We ran r2SCAN on monoclinic Pd₆Cu₂Sn (space group C2/m) and found that its ε″ (interband, 0.5 eV) is 78, its ε″ (interband, 0.75 eV) is 73, its ε″ (interband, 1 eV) is 52, its ε″ (interband, 1.25 eV) is 40, its ε″ (interband, 1.5 eV) is 30 and its ε″ (interband, 2 eV) is 19.

When orthorhombic BaFeN₂ (space group Cmce) is calculated with r2SCAN, the mean atoms-in-molecules (AIM) charge on Ba is 1.45 e, the mean atoms-in-molecules (AIM) charge on Fe is 1.25 e and the mean atoms-in-molecules (AIM) charge on N is -1.35 e.

When monoclinic Ca₂Ir₂In₃Ge (space group Cm) is calculated with r2SCAN, the modulus of elasticity in shear is 34.0 GPa, the E-modulus is 89.0 GPa, the ν is 0.31, the crystal density is 8.55 g/cm^3, the bulk modulus of elasticity is 74.2 GPa and the elastic anisotropy (universal index) is 1.1.

When Ba6Pb2NF (space group Fm-3m) is calculated with r²SCAN+rVV10, the average Bader volume of Ba is 30.2 Å³, the average Bader volume of Pb is 60.8 Å³, the average Bader volume of N is 17.9 Å³ and the average Bader volume of F is 14.9 Å³.